{"formula": "Mg2Zn2S3Te", "sg": "Amm2", "case": "at 2 GPa", "xc": "AM05", "theoretical smallest direct gap [eV]": 1.111}
{"formula": "Pb4Mg2Se5Te", "sg": "P3m1", "xc": "GW (G₀W₀@HSE06)", "theoretical smallest direct gap [eV]": 2.165}
{"formula": "ZnCu2Br4", "sg": "P-42m", "case": "at 1.5 GPa", "xc": "r2SCAN meta-GGA", "theoretical smallest direct gap [eV]": 1.606}
{"formula": "Ca4SeSF4", "sg": "C2/m", "xc": "r2SCAN+D3(BJ)-ATM", "theoretical smallest direct gap [eV]": 3.574}
{"formula": "ScSb2S4Br", "sg": "C2/m", "xc": "DD-PBE0+SOC", "theoretical smallest direct gap [eV]": 2.000}
{"formula": "SnAg2TeO6", "sg": "R3", "xc": "HSE06 hybrid DFT", "theoretical smallest direct gap [eV]": 1.933}
{"formula": "GeTe2 (germanium ditelluride)", "sg": "Fdd2", "case": "-1.5% biaxial strain in the (001) plane", "xc": "HSE06 hybrid DFT", "theoretical smallest direct gap [eV]": 1.327}
{"formula": "Al4NAs2Sb", "sg": "I-4", "xc": "M05-2X", "theoretical smallest direct gap [eV]": 3.005}
{"formula": "CdSrBaAs2", "sg": "Cmc21", "xc": "rev-vdW-DF2", "theoretical smallest direct gap [eV]": 0.486}
{"formula": "YNaSeTe", "sg": "I212121", "case": "+0.8% biaxial strain in the (001) plane", "xc": "TASK", "theoretical smallest direct gap [eV]": 3.533}
{"formula": "Rb2PdF2Br2", "sg": "Pmm2", "xc": "HSE06 hybrid DFT", "theoretical smallest direct gap [eV]": 2.743}
{"formula": "PbMg2S3", "sg": "P-3m1", "case": "+2% biaxial strain in the (0001) plane", "xc": "HSE06 hybrid DFT", "theoretical smallest direct gap [eV]": 2.362}